First-principles data

When the close-packed B-type step (triangular microfacet) on the (111) surface of cubic Ni (#225) (non-reconstructed (775) vicinal slab, 1 ML step height, 13.4 Å terrace width) is calculated with r²SCAN+rVV10 on rescaled PBEsol geometries (remark: such dipoles came out smaller than the few measured ones), the step-edge dipole p_step per unit cell along the step (positive if the work function drops) is 0.175 D. When the step running along the [001] direction on the (110) facet of cubic Rh (#225) (non-reconstructed (650) vicinal slab, 1 ML step height, 14.7 Å terrace width) is calculated with r²SCAN+rVV10 on rescaled PBEsol geometries (remark: run without spin, though a magnetic state lies lower; rough, as it depends on the slab's thickness; such dipoles came out smaller than the few measured ones), the step-edge dipole p_step per unit cell along the step (positive if the work function drops) is 0.040 D. When the step running along the [001] direction on the (110) facet of cubic Ir (#225) (non-reconstructed (320) vicinal slab, 1 ML step height, 6.8 Å terrace width) is calculated with GGA-PBEsol (remark: rough, as it depends on the slab's thickness; such dipoles came out smaller than the few measured ones), the step-edge dipole p_step per unit cell along the step (positive if the work function drops) is 0.008 D.